Calculated properties

Within r2SCAN+D4, a sheet of InGaS2 (on the lattice of InGaSe2) (remark: doubtful) is found to have a CBM depth below vacuum of 4.88 eV. ordered Cd0.25Mg0.75S0.5Se0.5 (space group #156) (at a pressure of 8 GPa) was studied in DFT (r2SCAN), where its K0 equals 85 GPa. Within DFT (PBE), SnGeSi3 (space group R3m) is found to have an average DOS within approximately ±0.2 eV of the Fermi level of 0.038 states/eV per atom. Within DFT-LDA, MgY2Te4 (space group #187) is found to have a heat of formation of -0.96 eV atom⁻¹. Experiment gives HfO2 (phase not stated) a band gap of 5.8 eV (approximate). rutile HfO2 was studied in DFT (PBE), where its theoretical bandgap equals 3.98 eV. A 2D sheet of Sb2Te3 was studied in DFT (r2SCAN), where its CBM depth below vacuum equals 4.09 eV. HfSn3Te8 (space group #164) was studied in PBE+D3(BJ), where its theoretical bandgap equals 0.00 eV. In experiments on CdTe (F-43m), the density is 5.87 g/cm³ (zincblende) and a = 6.486 Å (300 K). Within DFT (PBEsol), zinc blende CdTe (space group #216) is found to have a volumetric mass density of 5.799 g cm⁻³, a mean distance to the closest neighbouring atom of 2.816 Å, an a of 6.502 Å and an average nearest-neighbor distance at the 4-coordinate Te site of 2.816 Å.